{"formula": "a shorted capacitor of tetragonal (P4mm) KNbO3 (001) between Ir(001) electrodes", "case": "17 cation planes thick, ending in KO, fcc Ir strained to fit the film, abrupt single-domain model, planes counted from the interface that the polarization points away from", "xc": "r2SCAN+rVV10", "remark": "not checked against measurements", "average Bader charge of the cations in cation plane 7 [e]": 0.83, "average Bader charge of the cations in cation plane 8 [e]": 2.86, "average Bader charge of the cations in cation plane 9 [e]": 0.83, "average Bader charge of the cations in cation plane 10 [e]": 2.86, "average Bader charge of the cations in cation plane 11 [e]": 0.83, "average Bader charge of the cations in cation plane 12 [e]": 2.86}
{"formula": "BiAuCa", "sg": "F-43m", "case": "r2SCAN-relaxed structure", "xc": "HSE06 + Boltzmann transport with a constant mean free path", "remark": "the same calculation in r2SCAN missed its lab check; without dispersion, so weakly bound layers or chains may lie too far apart; its Fermi surface is small, so slight doping could change this greatly", "single-band carrier concentration at 295 K from the absolute value of the mean R_H [×10²² cm⁻³]": 0.0337, "μ_Hall/ℓ (T = 295 K, MFP ℓ in nm) [cm²/Vs]": 10.1}